Computed values

With r²SCAN, we obtain for RhMnZr2 (P4/mmm) a mean Fermi speed of 3.389 10⁵ m/s, a Voigt–Reuss–Hill shear modulus of 70.73 GPa, a Young's modulus (Voigt–Reuss–Hill average) of 186.4 GPa, a C11 of 301.6 GPa, a C12 of 103.6 GPa and a C13 of 104.2 GPa.

With vdW-DF-cx, we obtain for ZnCo2Si (Fm-3m) a mean Fermi speed of 2.644 10⁵ m/s.

With GGA-PBEsol, we obtain for PtLa2Se (R-3m) (remark: doubtful) a mean Fermi speed of 2.757 10⁵ m/s.

With HSE12s, we obtain for Pt3Ba (R-3m) (remark: doubtful) a mean Fermi speed of 7.103 10⁵ m/s.

Calculations on Pd2AsTe (P-6m2) with MGGAC (remark: doubtful) yield a mean Fermi speed of 5.769 10⁵ m/s.

With PBEsol+SOC, we obtain for InTi3 (Pm-3m) (remark: doubtful) a mean Fermi speed of 1.902 10⁵ m/s.

With HISS, we obtain for InAgAu (I4mm) (remark: doubtful) a mean Fermi speed of 16.39 10⁵ m/s.

With GGA-PBEsol, we obtain for ZnRuZr2 (P4/mmm) (remark: doubtful) a mean Fermi speed of 3.477 10⁵ m/s.

Calculations on L12 AgCu3 (Pm-3m) with WC (remark: doubtful) yield a mean Fermi speed of 8.428 10⁵ m/s.

With GGA-PBEsol, we obtain for Ni2PtRu (P4/mmm) (remark: doubtful) a mean Fermi speed of 2.948 10⁵ m/s.

With GGA-PBEsol, we obtain for InIrY2 (P4/mmm) a mean Fermi speed of 4.862 10⁵ m/s, a Voigt–Reuss–Hill shear modulus of 27.84 GPa, a Young's modulus (Voigt–Reuss–Hill average) of 75.27 GPa, a C11 of 117.6 GPa, a C12 of 69.93 GPa and a C13 of 78.69 GPa.

With TM, we obtain for Pb3Yb (Pm-3m) (remark: doubtful) a mean Fermi speed of 5.835 10⁵ m/s.

With HSE, we obtain for HfN (P6_3/mmc) (remark: doubtful) a mean Fermi speed of 6.101 10⁵ m/s.

With r²SCAN, we obtain for Cr3W (Fm-3m) (remark: doubtful) a mean Fermi speed of 3.169 10⁵ m/s.

With r²SCAN, we obtain for CrCo3 (Pm-3m) a mean Fermi speed of 2.787 10⁵ m/s.

With r²SCAN, we obtain for TiMoAl2 (Imm2) a mean Fermi speed of 2.784 10⁵ m/s.